DFT results

ZrO2 in the monoclinic P21/c structure, Sr content 3.12% of cation sites, oxygen-vacancy content 1.56% compensating and 3.12% uncompensated, per oxygen site, cell and ions relaxed to zero stress, single Zr31SrO61 SQS cell | HSE06 on r2SCAN+rVV10 geometries (remark: not checked against measurements) | HOMO offset relative to the polar orthorhombic Pca2_1 phase, with levels aligned at the anions 0.63 eV | E_CBM − E_CBM(polar Pca21 phase), aligned at the anions -0.08 eV
polar orthorhombic HfO2 (space group Pca2_1), Mg dopant on a Hf site adjacent to an O vacancy, charge -1, spin 1/2, on the O site with 3 Hf at a mean 2.10 Å, about C1 symmetry, nucleus: Hf with 6 O at 2.02 to 2.20 Å, with the most spin | PBEsol on HSE06 geometries (remark: hardly checked against measurements for such a metal; the electron may be partly the host's own; the orbital term is left out, and may be large; the isotropic part lacks core polarization) | Hf-177 isotropic HFCC 171 MHz | ¹⁷⁷Hf anisotropic hyperfine parameter b (A∥ = a + 2b) 9.69 MHz
monoclinic ZrO2 (space group P2_1/c), Nb dopant on a Zr site adjacent to an O vacancy, charge -2, spin 1/2, on the O site with 4 Zr at a mean 2.21 Å, about C1 symmetry, nucleus: Zr with 7 O at 2.05 to 2.28 Å, 3.47 Å from the atom with the most spin | PBEsol on HSE06 geometries (remark: not checked against measurements) | ⁹¹Zr quadrupole coupling constant CQ -17.0 MHz
Ge-centred dangling bond with Si₂Ge back-bonds near the SiO2/Si0.75Ge0.25(001) interface with Si0.75Ge0.25 at its own relaxed lattice constant, 1.4 Å into the Si0.75Ge0.25 from interface 1, total charge +1, reaction: Ge-H + H on an anion → bare Ge + H2 | r²SCAN (remark: one path at one site in one model; the reactants have a lower arrangement; the same calculation in HSE06 missed its lab check) | reactant-state energy relative to the separated neutral dangling bond, H2 gas molecule and hole at the top of the Si0.75Ge0.25 valence band 0.56 eV
cubic Sc2O3 (space group Ia-3), Al dopant on a Sc site adjacent to a Zr dopant on a Sc site, lowest-energy structure taken separately for each charge | DD-r2SCAN (remark: not checked against measurements) | relaxation volume ΔV_rel of the 0 charge state -5.3 Å³
bilayer of a-Al2O3 on top of a-SiO2, O vacancy with added 2 H (charge +4; 2.4 Å into the amorphous Al2O3 from the interface; nearest its centre are H at 0.7 Å, O at 1.1 Å and Al at 2.0 Å) in a stack | PBEsol on HSE06 geometries (remark: atoms' shifts narrowly missed their lab check; one small model of the interface; includes a wider rearrangement of the stack; an unsure alignment; atoms move off their sites; the passivant doesn't stay bonded at the defect) | initial-state contribution to the defect-induced Al 2p binding-energy shift of an atom 2.9 Å from the defect's center 1.46 eV | initial-state contribution to the defect-induced Al 2p binding-energy shift of an atom 3.1 Å from the defect's center 0.77 eV | initial-state contribution to the defect-induced O 1s binding-energy shift of an atom 3.1 Å from the defect's center 2.20 eV | initial-state contribution to the defect-induced O 1s binding-energy shift of an atom 3.2 Å from the defect's center 1.62 eV | initial-state contribution to the defect-induced O 1s binding-energy shift of an atom 3.5 Å from the defect's center 1.77 eV | initial-state contribution to the defect-induced Al 2p binding-energy shift of an atom 3.6 Å from the defect's center 1.14 eV
ZrSiO4 (space group I4_1/amd), La dopant on a Zr site, charge -1, atom: O with 1 Si at 1.60 Å, 1 Zr at 2.16 Å and 1 La at 2.32 Å, 2.3 Å from the defect | r2SCAN ΔSCF (remark: such values missed their lab check) | O 1s core-level shift relative to the perfect crystal -0.64 eV | initial-state contribution to the O 1s core-level shift relative to the perfect crystal -0.74 eV | screening contribution to the O 1s binding-energy shift with respect to the pristine crystal 0.10 eV
IrAl (space group Pm-3m), Pd migration by the vacancy mechanism, on Al's site, paired with a vacancy of Al | optB86b-vdW on r2SCAN geometries (remark: not checked against measurements; activation energies built on it missed their lab check) | Em (3D) 3.04 eV | highest saddle-point energy for solute jumps, relative to the most stable solute–vacancy pair 3.10 eV